Simulation summary

Crystal & Symmetry & Case & Theory & Remark & Result & experiment \\
\hline
K2PdNiH6 & P-3m1 & - & DFT (PBEsol) & - & elastic constant C33 182.7 GPa; elastic constant C44 5.99 GPa; Poisson's ratio (Hill average) 0.281 & - \\
HgPb3Se2Te2 & Cmmm & - & r2SCAN meta-GGA & - & volume 31 Å³/atom & - \\
HfTe & P63/mmc & - & r2SCAN meta-GGA & - & formation energy -0.7 eV/atom & - \\
CsRbHg4As2 & Pmm2 & - & SG4 & without LO-TO splitting & highest zone-center phonon frequency 131 cm-1 & - \\
Mn2Ir2Co2GaSi & P-4m2 & - & DFT (PBEsol) & - & lattice constant a 4.105 Å; lattice constant c 5.852 Å; density 11.96 g/cm³; mean distance to the nearest neighbour 2.501 Å; shortest distance from Mn to its first shell of neighbours 2.481 Å; longest distance from Mn to its first shell of neighbours 2.561 Å & - \\
Ba2TlVO6 & R-3 & - & mTASK & - & calculated smallest direct gap 2.061 eV & - \\
Ti3Ag2Al & P4/mmm & - & PET-OMat-S (machine-learned potential) & - & formation energy -0.1 eV/atom & - \\
zirconium nitride iodide & P4/nmm & - & rev-vdW-DF2 & - & volume 22 Å³/atom & - \\
La4RuNi3 & Pmm2 & - & DFT (PBEsol) & - & formation energy -0.2 eV/atom & - \\
SrCuPb & P63/mmc & - & MS0 & doubtful: it relaxed to a cell whose proportions differ from the given one's by over 8% & formation energy -0.3 eV/atom & - \\
tungsten trioxide & P-421m & -0.8% uniaxial strain along [001] & M06-SX & - & calculated band gap 3.1 eV & unstrained WO3 (phase not stated): band gap = 2.8 eV (indirect, approximate) \\
CrTi2HfN4 & R3m & - & MACE-MPA-0 (machine-learned potential) & - & formation energy -1.4 eV/atom & - \\
CuAsSe4 & C2/m & +5.4% shear strain between [100] and [010] & DFT (PBEsol) & - & calculated band gap 0.0 eV & - \\
Cs2MgGe & Cmcm & on the lattice of Cs2MgPb & r2SCAN meta-GGA & - & shear modulus (Hill average) 2.69 GPa; Young's modulus (Hill average) 6.93 GPa; Poisson's ratio (Hill average) 0.288; longitudinal speed of sound in a polycrystal 1.715 km/s; transverse speed of sound in a polycrystal 0.935 km/s & - \\
In2Si & Fm-3m & - & DFT (PBEsol) & - & lowest optical phonon at the zone centre (negative if imaginary) 106.5 cm⁻¹ & - \\
Pb3SeO6 & R-3 & - & WC & - & hole mass (harmonic mean over directions) 1.062 m_e & - \\